First-principles data

clean InP(110), surface In atom (bonded to 3 P, and to N of the adsorbate; 0.4 Å below the adsorbate-free surface's top heavy atom) beside intact adsorbed pyridine, coverage 0.68 per nm²; r2SCAN+rVV10; shortest bond length In-P 2.54 Å; longest bond length In-P 2.55 Å; bond length In-N (to the adsorbate) 2.31 Å